First-principles data

Al8CoFeHf2 (I4/mmm, No. 139) by MS0 → formation enthalpy -0.34 eV/atom
RhSrSi (P4/nmm, No. 129) by PBEsol → formation enthalpy -0.81 eV/atom
Mg3Au4Zn (P4/mmm) by PBEsol+D3(BJ) (remark: doubtful: it includes the strain energy of another functional's geometry) → formation enthalpy -0.53 eV/atom
Ti2ZrWN4 (Pmm2, No. 25) by mBEEF (remark: doubtful: it includes the strain energy of another functional's geometry) → formation enthalpy -1.31 eV/atom
CsCa2NaCl6 (R3, No. 146) by BLYP → formation enthalpy -2.48 eV/atom
V4Se3S5 (Cm, No. 8) by rVV10 → formation enthalpy -0.85 eV/atom
ScAcK2Se4 (P2/m, No. 10) by PBEsol → formation enthalpy -1.65 eV/atom
MoZn2Al (P4/mmm) by OFR2 → formation enthalpy -0.10 eV/atom
Ge3SSe2 (C2/c, No. 15) by HSE06 (remark: doubtful: it includes the strain energy of another functional's geometry) → formation enthalpy -0.12 eV/atom
MgCa2Ba (Fm-3m, No. 225) by PBEsol → formation enthalpy 0.01 eV/atom
Al2Mn2SiGe (Imma, No. 74) by PBEsol → formation enthalpy -0.29 eV/atom
ScAg2BO4 (I-4, No. 82) by PBEsol → formation enthalpy -1.82 eV/atom
Sn3PtLa2 (Imm2, No. 44) by HSE06 → formation enthalpy -0.90 eV/atom
Pt3Co3Ru3VTa2 (P-1, No. 2) by PBEsol → formation enthalpy -0.39 eV/atom
MnK2Cl4Br2 (I4/mmm, No. 139) by r2SCAN+rVV10 (remark: doubtful: it includes the strain energy of another functional's geometry) → formation enthalpy -1.68 eV/atom
WVS2Te2 (P3m1, No. 156) by LDA (remark: doubtful: it includes the strain energy of another functional's geometry) → formation enthalpy -0.58 eV/atom